Task: estimate the r²SCAN, with a whole hole result for (SF3)(BF4) [Pnma, No. 62] (element: S, hole: whole).
Answer: S K-edge energy at the first inflection point (full core hole) 2477.5 eV, photon energy of the first S K-edge NEXAFS peak (FCH) 2478.0 eV, S K-edge XANES first-peak cross section (full core hole) 1.380 Mb and S K-edge XAS energy at maximum intensity, E_max (FCH) 2478.0 eV